Simulation summary

Ti6BaO13 (P-1, #2) by r2SCAN meta-GGA → formation enthalpy -3.36 eV/atom
Sr4SiSe2 (I-42d), start: r²SCAN by G0W0@r2SCAN → minimum over k of E_c(k) − E_v(k) in r2SCAN-based G0W0 1.69 eV, direct QP gap minus fundamental QP gap (G_0W_0 from r2SCAN) 0.00 eV
NpCoC (P42/mmc) by r2SCAN meta-GGA → ρ_calc 10.89 g/cc, energy above the lowest-energy combination of other phases 46 meV/atom, cohesive energy 5.73 eV/atom, electronic DOS g(E_F) 0.84 per eV per atom
BaRu2Ga5 (C2/m), (001) surface, slab: large by RPBE → energy of carbon adsorption with the revised Perdew–Burke–Ernzerhof (RPBE) functional 2.92 eV, energy of oxygen adsorption with the revised Perdew–Burke–Ernzerhof (RPBE) functional 0.19 eV, RPBE adsorption energy difference E_ads(C) − E_ads(O) 2.73 eV
Al8LaSr3 (R3m, #160) by r2SCAN meta-GGA → root mean square Fermi velocity 6.00 10⁵ m/s, ω_p (E ∥ a) 4.19 eV, plasma frequency for light polarized along b 4.19 eV, c-axis plasma frequency 3.66 eV
UB2 (P6/mmm), dilute Cu solute by DFT (PBEsol) → Cu solution energy E_sol 2.84 eV, Cu solution enthalpy at saturation 2.84 eV, volume change per Cu solute atom -1.4 Å³, heat of solution at saturation minus that from the element 0.00 eV
Ba3Sn2O7 (I4/mmm) by HSE06 hybrid DFT → atomic volume 15.3 A^3/atom
Ta24ScAs16S16 (Pm, #6) by r2SCAN meta-GGA → area-weighted mean surface energy from the Wulff construction 0.74 J m⁻², Wulff area fraction of the main facet family 65 %, flatness of the minimum-surface-energy crystal shape 3.89, Wulff shape elongation 1.08, sphericity of the equilibrium crystal shape 0.68, 5 nm particle formation energy -0.795 eV/atom